Calculated properties

1. amorphous In-Ga-Zn oxide (In:Ga:Zn = 10:1:1), O atom (bonded to 4 In; to 3 In without the defect; 2.80 Å from the defect) at an O vacancy with one H 2.3 Å away (charge -1; as H on metal; the missing O was bonded to 3 In; the metals nearest to the vacant site are In at 1.5 Å, In at 1.9 Å, In at 2.3 Å, In at 3.1 Å and In at 3.5 Å): HSE06 on r²SCAN geometries (remark: such values missed their lab check; a learned potential made the glass; it may ionize in a larger cell; metals trap two of the electrons, and in HSE06 such forms are almost never as stable as charge +1) ¹⁷O quadrupole coupling C_Q (eQV_zz/h) 3.16 MHz
2. amorphous In-Zn-O with In:Zn = 1:2, O atom (bonded to 1 In and 3 Zn; 2.68 Å from the defect) at an O vacancy (charge +2; the missing O was bonded to 4 Zn; nearest metals Zn at 2.0 Å, Zn at 2.4 Å, Zn at 2.8 Å, Zn at 2.8 Å and Zn at 3.1 Å): LAK on r²SCAN geometries (remark: such values missed their lab check; a learned potential made the glass; includes a lasting rearrangement of the glass) ¹⁷O quadrupole coupling C_Q (eQV_zz/h) 1.84 MHz